{"compound": "Pd8PtSb2", "space_group": "C2/m, no. 12", "method": "r2SCAN", "average imaginary part of the interband relative permittivity (800–2500 nm)": 48}
{"compound": "Li5VO4", "space_group": "P-1", "method": "HSE06", "maximum absolute local magnetic moment on V (atomic-sphere integration) [μ_B]": 1.53}
{"compound": "C2H6KO10P2V2", "space_group": "P-1, no. 2", "method": "r²SCAN+U+rVV10", "VB effective density of states at 300 K [per cm³]": 9.2e+20, "valence-band separation E_v1 − E_v2 within the VBM spin channel [eV]": 0.15, "energy separation between the spin-up and spin-down valence-band maxima [eV]": 1.58}
{"compound": "RhIr2Sn4", "space_group": "C2/m", "method": "r2SCAN", "real part of the dielectric constant at a wavelength of 633 nm": 1.4, "optical dielectric constant (imaginary part, 633 nm)": 18}
{"compound": "NiFeGaO4", "space_group": "P4122", "method": "r²SCAN+U", "per-atom electron population of the occupied Ga(4p) states": 0.7, "normalized first moment of the occupied Ga 4p projected density of states about the VBM [eV]": -4.30, "per-atom electron population of the occupied O(2p) states": 5.1, "normalized first moment of the occupied O 2p projected density of states about the VBM [eV]": -3.21}
{"compound": "Sc4Ni2CuZn", "space_group": "R-3m, no. 166", "method": "r2SCAN", "C_abs/V of a small sphere in water (400–700 nm) [μm²/μm³]": 20, "C_abs/V of a small sphere in water (700–1350 nm) [μm²/μm³]": 12}
{"compound": "NiS3O9", "space_group": "Cc, no. 9", "method": "r²SCAN+U", "m_h* (11° from c) [mₑ]": 4.9, "m_h* (∥ b) [mₑ]": 7.3, "m_h* (11° from a*) [mₑ]": 7.7}
{"compound": "Mg6AgIn5", "space_group": "Cmmm, no. 65", "method": "r2SCAN", "CIELAB lightness": 93, "redness (a*)": -2, "yellowness (b*)": -1, "chroma C*": 2}
{"compound": "CrPaO4", "space_group": "Pbcn, no. 60", "method": "r²SCAN+U", "a-axis electron effective mass [mₑ]": 21, "effective mass of electrons along the crystallographic c axis [mₑ]": 43}
{"compound": "VMoGaC", "space_group": "P-6m2, no. 187", "method": "r2SCAN", "Fermi-level density of states [per eV per atom]": 0.45}
{"compound": "Rb2MnMoN4", "space_group": "C2", "method": "HSE06", "calculated band-gap energy [eV]": 0.20}
{"compound": "Ba5Si2N6", "space_group": "C2/m, no. 12", "method": "HSE06", "calculated E_g^dir [eV]": 2.09, "calculated electronic band gap E_g with SOC included [eV]": 1.97}